Calculated properties

Compound; Symmetry; Case; Theory; Largest lasting moment of a d shell in the paramagnet [μB]; Largest instantaneous moment of a d shell [μB]; Mass enhancement of the quasiparticles
Co4ZnGa3(110) surface; P4/mmm; thickness t = 6.0 Å; PBEsol+DMFT; 0.589; 1.452; 1.933